MnPd2Li in Fm-3m, on the lattice of MnPd2Sb
functional: PBEsol
density of states within about 0.2 eV of the Fermi level: 0.300 states/eV per atom
spin polarisation near the Fermi level: -10.49 %
largest spin moment on one atom: 4.067 μB

Al2NiRu in P4/mmm, (001)-plane biaxial strain: -3%
functional: PBE
density of states within about 0.2 eV of the Fermi level: 0.365 states/eV per atom
mean Fermi velocity: 5.293 10⁵ m/s
energy relative to the unstrained cell: 24.18 meV/atom
mean in-plane stress, positive in tension: -10.26 GPa

Ti3NiSi4 in Pm
functional: PBEsol
density of states within about 0.2 eV of the Fermi level: 0.489 states/eV per atom

Au3Bi2Sn in C2/m
functional: PBE+D3
remark: doubtful
density of states within about 0.2 eV of the Fermi level: 0.389 states/eV per atom

CoCuTi2 in P4/mmm, -2% [100] uniaxial strain
functional: revPBE
density of states within about 0.2 eV of the Fermi level: 1.132 states/eV per atom
mean Fermi velocity: 2.807 10⁵ m/s

CrN4W3 in P3m1
functional: PBEsol
density of states within about 0.2 eV of the Fermi level: 0.546 states/eV per atom
spin polarisation near the Fermi level: 9.52 %
largest spin moment on one atom: 1.470 μB

germanium selenide in P63/mmc
functional: LDA+SOC
density of states within about 0.2 eV of the Fermi level: 0.149 states/eV per atom

In3PSb2 in I4/mmm, +1.6% uniaxial strain along [100], other dimensions held
functional: r2SCAN
density of states within about 0.2 eV of the Fermi level: 0.566 states/eV per atom
energy relative to the unstrained cell: 1.926 meV/atom
uniaxial stress, positive in tension: 1.407 GPa

N5Nb2TaZr2 in R3m, (0001)-plane biaxial strain: -2.25%
functional: PBE
density of states within about 0.2 eV of the Fermi level: 0.414 states/eV per atom

ordered Ta3Ge0.5Si0.5 in Pm-3
functional: r2SCAN
density of states within about 0.2 eV of the Fermi level: 0.990 states/eV per atom

Co3Rh3Ti2 in P-4m2, (001)-plane biaxial strain: +0.5%
functional: PBE
density of states within about 0.2 eV of the Fermi level: 1.215 states/eV per atom
spin polarisation near the Fermi level: -22.97 %
largest spin moment on one atom: 0.791 μB
energy relative to the unstrained cell: 0.393 meV/atom
mean in-plane stress, positive in tension: 1.254 GPa

corundum-type Ti2O3 in R-3c, +1% uniaxial strain along [11-20], other dimensions held
functional: LDA
remark: doubtful
density of states within about 0.2 eV of the Fermi level: 0.425 states/eV per atom

Au2ClI in Amm2
functional: rev-vdW-DF2
density of states within about 0.2 eV of the Fermi level: 0.151 states/eV per atom
mean Fermi velocity: 4.767 10⁵ m/s

Cr3Si-type Nb3Si, P = 8 GPa
functional: rSCAN
density of states within about 0.2 eV of the Fermi level: 1.209 states/eV per atom

GeSi3TiZr in C2, (001)-plane biaxial strain: +2%
functional: AM05
density of states within about 0.2 eV of the Fermi level: 0.345 states/eV per atom

Pt2Se6Ta in C2/m
functional: r2SCAN+rVV10
density of states within about 0.2 eV of the Fermi level: 0.456 states/eV per atom

ordered Sn0.5Ge0.5Pb3 in P-42m
functional: LDA
density of states within about 0.2 eV of the Fermi level: 0.227 states/eV per atom

NbC in F-43m
functional: r2SCAN
density of states within about 0.2 eV of the Fermi level: 0.444 states/eV per atom
mean Fermi velocity: 5.828 10⁵ m/s

Al2CoNi2Ti in Amm2
functional: r2SCAN
density of states within about 0.2 eV of the Fermi level: 0.677 states/eV per atom

gallium telluride in P63/mmc
functional: rev-vdW-DF2
remark: doubtful
density of states within about 0.2 eV of the Fermi level: 0.351 states/eV per atom
mean Fermi velocity: 7.360 10⁵ m/s

GeSi5W3 in Cm, +1.5% [010] uniaxial strain
functional: PBEsol
remark: doubtful
density of states within about 0.2 eV of the Fermi level: 0.099 states/eV per atom

NbMoC2 in Pmm2, -0.5% biaxial strain in the (001) plane
functional: r2SCAN
density of states within about 0.2 eV of the Fermi level: 0.607 states/eV per atom
mean Fermi velocity: 3.679 10⁵ m/s
energy relative to the unstrained cell: 1.213 meV/atom
mean in-plane stress, positive in tension: -3.497 GPa

orthorhombic platinum monogermanide, -2% [010] uniaxial strain
functional: r2SCAN+rVV10
density of states within about 0.2 eV of the Fermi level: 0.233 states/eV per atom

copper(II) selenide in P4/nmm
functional: LDA
density of states within about 0.2 eV of the Fermi level: 0.615 states/eV per atom
mean Fermi velocity: 4.965 10⁵ m/s